PBEsol run on tin silicide SnSi3 (P-4m2, tetragonal), at 2 GPa (remark: without LO-TO splitting) finished: highest-frequency Γ mode without LO–TO splitting = 471 cm-1
MACE-MPA-0 (machine-learned potential) run on Ca6Te2Se3 (C2/m, monoclinic) finished: K0 = 29 GPa